Computed values

crystal & case & method & remark & Bader atomic charge q(Hf) in the electronic ground state [e] & Bader charge of Hf with the core hole (hole charge included) [e] \\
\hline
fluorinated (001)-oriented m-HfO$_{2}$ slab with 7.6 bridge-bonded F atoms per nm² & surface Hf atom (bonded to 4 O and 2 F, and to Cl of the adsorbate; 0.9 Å below the adsorbate-free surface's top heavy atom) beside reacted SiCl4 (split into Cl3Si (on Hf and O) and Cl (on Hf)), surface coverage 0.95 nm⁻² & r2SCAN on r2SCAN+rVV10 geometries & one of several forms of this termination; the surface is metastable, as it has a lower form; other products may be lower & 2.67 & 2.80 \\